Simulation summary

TiCl4 adsorbed on N/Ti-terminated TiN(100) / optB88-vdW//rev-vdW-DF2 (remark: the same calculation in rev-vdW-DF2 missed its lab check on binding energies) / harmonic Gibbs free energy of adsorption at 10 Pa and 200 °C -2.57 eV / harmonic Gibbs free energy of adsorption at 10 Pa and 300 °C -2.29 eV / harmonic Gibbs free energy of adsorption at 10 Pa and 400 °C -2.01 eV